Computed values

We ran HSE06-D3(BJ)//r2SCAN+rVV10 on a neutral Te atom on Ge's site in Cl-covered Ge(110) (A = 1.36 nm² per surface cell) (remark: r2SCAN+rVV10 missed its lab check; includes the strain of a crowded layer) and found that its E(top layer) − E(layer 6) is -1.83 eV, its segregation energy from the sixth atomic layer to the third atomic layer, negative if favourable is -0.61 eV and its E$_{seg}$(6→4), negative = favourable is -0.12 eV.
We ran HSE06-D3(BJ)//r2SCAN+rVV10 on a neutral Mg atom on Ga's site in GaSb(110) surface without adsorbates (A = 1.58 nm² per surface cell) (remark: r2SCAN+rVV10 missed its lab check; its electronic state is in doubt) and found that its E(top layer) − E(layer 6) is -0.17 eV, its energy change on moving the atom from the sixth layer to the second layer is -0.20 eV, its segregation energy from the sixth atomic layer to the third atomic layer, negative if favourable is -0.02 eV and its E$_{seg}$(6→4), negative = favourable is -0.02 eV.